Calculated properties

| compound | symmetry | case | functional | remark | result |
|---|---|---|---|---|---|
| magnesium cadmium sulfide MgCdS$_2$ | P$\bar{4}$m2 | - | rVV10 | - | bulk modulus 56 GPa |
| Mg8PdAu2 | Immm | In substituting for Mg (next to 2 Au, 8 Mg and 2 Pd), 1 in 32 | PET-MAD-S 1.6 (machine-learned potential) | - | substitution energy 0.01 eV |
| strontium gold phosphide SrAuP | Immm | - | PBEsol | - | lowest optical phonon at the zone centre (negative if imaginary) 54.43 cm⁻¹ |
| intermetallic PtPdNi$_2$ | R3m | - | PBEsol | - | bulk modulus 229 GPa |
| AgCuAl2S4 | I-42m | Ga substituting for Al, 1 in 8 | r²SCAN | - | lattice constant a 5.309 Å; lattice constant c 11.20 Å; mean distance from the doped site to its 4 nearest neighbours 2.307 Å; change in volume per atom 0.181 % |
| intermetallic FeRh$_2$Sn | I4/mmm | (100) face, film 8.2 angstroms in thickness | HSE03 | doubtful | spin polarisation near the Fermi level -10.46 % |
| MgBe2S3 | Cc | I substituting for S (next to 2 Be), 1 in 18 | HSE06 | - | calculated widest gap near the Fermi level 3.873 eV; calculated gap between filled and empty levels 0.000 eV |
| magnesium zinc cadmium selenide Mg$_3$Zn$_4$Cd$_2$Se$_9$ | Cm | - | PBEsol | - | volume 24.8 Å³/atom |